With DFT-PBEsol, we obtain for randomly distributed Nb_Sc substitutional defects in Al3Sc (space group Pm-3m, No. 221) (5.8 per 100 lattice sites, or 23% of the Sc sites) a root-mean-square displacement of atoms from their ideal lattice positions of 0.02 Å and a peak principal strain w.r.t. the perfect crystal of equal volume, any cell, error up to 2 percentage points of 0.1 %.
With DFT-PBEsol, we obtain for randomly placed Zn atoms on Ru sites in Ru (space group P63/mmc) (12.0 per 100 lattice sites) a root-mean-square displacement of atoms from their ideal lattice positions of 0.04 Å and a peak principal strain w.r.t. the perfect crystal of equal volume, any cell, error up to 2 percentage points of 0.6 %.
With DFT-PBEsol, we obtain for randomly distributed In_Ta substitutional defects in Ta (space group Im-3m, No. 229) (12.0 per 100 lattice sites) a root-mean-square displacement of atoms from their ideal lattice positions of 0.09 Å and a peak principal strain w.r.t. the perfect crystal of equal volume, any cell, error up to 2 percentage points of 0.4 %.
With DFT-PBEsol, we obtain for anti-site disordering in CoSi (space group P2_13, No. 198) (long-range order parameter 0.90, where 1 is ordered and 0 random, begun with parallel moments) a root-mean-square displacement of atoms from their ideal lattice positions of 0.14 Å and a peak principal strain w.r.t. the perfect crystal of equal volume, any cell, error up to 2 percentage points of 0.6 %.
Calculations on randomly distributed Br_Mo substitutional defects in Mo (space group Im-3m, No. 229) (6.0 per 100 lattice sites) with DFT-PBEsol yield a root-mean-square displacement of atoms from their ideal lattice positions of 0.06 Å and a peak principal strain w.r.t. the perfect crystal of equal volume, any cell, error up to 2 percentage points of 0.1 %.
With DFT-PBEsol, we obtain for vacancies created by randomly removing Hf atoms in Hf2Si (space group I4/mcm, No. 140) (6.2 per 100 lattice sites, or 9% of the Hf sites) (remark: not fully relaxed) a root-mean-square displacement of atoms from their ideal lattice positions of 0.12 Å and a peak principal strain w.r.t. the perfect crystal of equal volume, any cell, error up to 2 percentage points of 1.0 %.